Calculated properties

Pb₄SeBr₆ (space group Imm2) / r2SCAN+rVV10 / electron density-of-states effective mass: 0.61 m0 / conduction band effective density of states Nc at 300 K: 1.2e+19 cm^-3 / energy offset of the second conduction band from the first: 0.34 eV / effective mass of a hole (m*h): 5.3 m0 / hole density-of-states effective mass: 6.8 m0 / effective DOS Nv (T = 300 K): 4.5e+20 cm^-3
BaLuFe₄O₇ (space group P2₁) / r2SCAN+U / electron density-of-states effective mass: 14 m0 / conduction band effective density of states Nc at 300 K: 1.3e+21 cm^-3 / separation between the lowest conduction band and the next one of the same spin: 0.00 eV / energy separation to the opposite-spin conduction band minimum: 0.12 eV / effective mass of a hole (m*h): 33 m0 / hole density-of-states effective mass: 15 m0
AgGeO(AsO₄) (space group C2/c) / DFT (r2SCAN) / electron density-of-states effective mass: 0.32 m0 / conduction band effective density of states Nc at 300 K: 4.5e+18 cm^-3 / energy offset of the second conduction band from the first: 2.32 eV / effective mass of a hole (m*h): 4.3 m0 / hole density-of-states effective mass: 4.2 m0 / effective DOS Nv (T = 300 K): 2.1e+20 cm^-3
C6H8O6 (space group P21) / r2SCAN+rVV10 / electron density-of-states effective mass: 4.9 m0 / conduction band effective density of states Nc at 300 K: 2.7e+20 cm^-3 / energy offset of the second conduction band from the first: 0.12 eV / effective mass of a hole (m*h): 9.0 m0 / hole density-of-states effective mass: 11 m0 / effective DOS Nv (T = 300 K): 8.6e+20 cm^-3
AgCuIn₂S₄ (space group I4̄) / DFT (r2SCAN) / electron density-of-states effective mass: 0.10 m0 / conduction band effective density of states Nc at 300 K: 8.2e+17 cm^-3 / energy offset of the second conduction band from the first: 2.12 eV / effective mass of a hole (m*h): 1.0 m0 / hole density-of-states effective mass: 1.3 m0 / effective DOS Nv (T = 300 K): 3.7e+19 cm^-3
InGa₃Sb₄ (space group P4̄3m) / r2SCAN+rVV10 / electron density-of-states effective mass: 0.020 m0 / conduction band effective density of states Nc at 300 K: 7.1e+16 cm^-3 / energy offset of the second conduction band from the first: 0.94 eV / effective mass of a hole (m*h): 0.30 m0 / hole density-of-states effective mass: 1.0 m0 / effective DOS Nv (T = 300 K): 2.5e+19 cm^-3
Bi₂CuScS₅ (space group Cmc2₁) / DFT (r2SCAN) / electron density-of-states effective mass: 0.42 m0 / conduction band effective density of states Nc at 300 K: 6.9e+18 cm^-3 / energy offset of the second conduction band from the first: 0.22 eV / effective mass of a hole (m*h): 1.1 m0 / hole density-of-states effective mass: 1.9 m0 / effective DOS Nv (T = 300 K): 6.6e+19 cm^-3
BaW₂TeO₉ (space group P2₁) / DFT (r2SCAN) / electron density-of-states effective mass: 7.1 m0 / conduction band effective density of states Nc at 300 K: 4.8e+20 cm^-3 / energy offset of the second conduction band from the first: 0.00 eV / effective mass of a hole (m*h): 5.6 m0 / hole density-of-states effective mass: 6.6 m0 / effective DOS Nv (T = 300 K): 4.3e+20 cm^-3
K₃NaFeCl₆ (space group C2/m) / r2SCAN+U+rVV10 / electron density-of-states effective mass: 10 m0 / conduction band effective density of states Nc at 300 K: 8e+20 cm^-3 / separation between the lowest conduction band and the next one of the same spin: 0.18 eV / hole density-of-states effective mass: 20 m0 / effective DOS Nv (T = 300 K): 2.3e+21 cm^-3 / energy separation to the next valence band of the same spin: 0.45 eV
RaSrP₆ (space group Cm) / DFT (r2SCAN) / electron density-of-states effective mass: 0.26 m0 / conduction band effective density of states Nc at 300 K: 3.4e+18 cm^-3 / energy offset of the second conduction band from the first: 0.60 eV / effective mass of a hole (m*h): 0.39 m0 / hole density-of-states effective mass: 1.1 m0 / effective DOS Nv (T = 300 K): 2.9e+19 cm^-3
Fr₂BiCuBr₆ (space group Fm3̄m) / r2SCAN+rVV10 / electron density-of-states effective mass: 0.75 m0 / conduction band effective density of states Nc at 300 K: 1.6e+19 cm^-3 / energy offset of the second conduction band from the first: 2.12 eV / effective mass of a hole (m*h): 0.49 m0 / hole density-of-states effective mass: 1.4 m0 / effective DOS Nv (T = 300 K): 4.2e+19 cm^-3
Rb₂MoBr₂F₄ (space group I4/mmm) / r2SCAN+U+rVV10 / electron density-of-states effective mass: 14 m0 / conduction band effective density of states Nc at 300 K: 1.3e+21 cm^-3 / separation between the lowest conduction band and the next one of the same spin: 1.41 eV / energy separation to the opposite-spin conduction band minimum: 1.05 eV / effective mass of a hole (m*h): 6.1 m0 / hole density-of-states effective mass: 6.2 m0